DFT results

r²SCAN+rVV10 with HSE06 band edges gives zircon-type zirconium silicate (110) on a monoclinic indium germanate (110) substrate a valence offset (film less substrate) of 0.27 eV and a conduction offset (film less substrate) of 2.89 eV.
r²SCAN+rVV10 gives P-6m2 NbN(10-10) on Fm-3m HoS(100) a work of separation of 2.02 J/m², a shortest distance across of 2.23 Å and a contact potential of 3.36 eV.